{"formula": "trigonal GePtS₂Se₂", "sg": "P3m1, #156", "xc": "PBE+D3(BJ)", "mean atomic volume [Å³ per atom]": 20.1}